DFT results

Compound	Space group	System	Method	Result	expt.
Ag2Cu3NiSn2	R3m	at 3 GPa	r2SCAN	atomic volume 15.1 Å^3/atom	-
2H-AlP	-	-	B3PW91	computed lowest direct bandgap 3.737 eV	AlP (zincblende, F-43m): smallest direct gap = 3.63 eV (4 K, optical)
ordered GaP0.6As0.4	R3m, rhombohedral	-1.2% (0001) biaxial strain	PET-MAD-S 1.6+D3(BJ) (machine-learned potential)	strain energy per atom 3.378 meV atom⁻¹; average in-plane stress (tensile positive) -2.183 GPa	-
RuZrMo4N6	P3m1, trigonal	[1-100] axis strained by +2%, remaining dimensions unchanged	PBEsol	mean density of states in a window of roughly ±0.4 eV centred on EF 0.559 states/eV per atom	-